{"compound": "orthorhombic manganese vanadium fluoride MnVF4", "space_group": "Cmmm", "method": "r2SCAN", "atomic volume [Å³/atom]": 12.7}
{"compound": "tetragonal cesium indium iodide CsInI2", "space_group": "P4/nmm", "method": "HSE06", "calculated smallest direct gap [eV]": 2.14, "mass per unit volume [g/cm3]": 3.54, "decomposition energy (negative if stable) [meV/atom]": 104}
{"compound": "hexagonal La2O5Sr", "space_group": "P6_3/mmc", "method": "HSE06", "calculated energy band gap [eV]": 4.90}
{"compound": "tetragonal beryllium manganese nitride BeMn2N2", "space_group": "I4/mmm", "method": "r2SCAN", "highest magnetic moment on any atom [μ_B]": 3.65, "μ_0M_s [T]": 0.00, "energy gain of the FM state over the most stable alternative spin configuration [meV per magnetic atom]": -565.3}
{"compound": "hexagonal intermetallic LiFe2Be3", "space_group": "P6_3/mmc", "method": "PBE", "atomic volume [Å³/atom]": 9.2}
{"compound": "monoclinic sodium osmium oxide NaOsO3", "space_group": "P2_1/m", "method": "PBEsol", "atomic volume [Å³/atom]": 10.8}
{"compound": "hexagonal cesium gold chloride CsAuCl2", "space_group": "P6_3/mmc", "method": "HSEsol", "calculated energy band gap [eV]": 5.01}
{"compound": "rhombohedral silver indium iodide AgInI4", "space_group": "R3", "method": "PBE", "total magnetic moment per atom [μB per atom]": 0.00}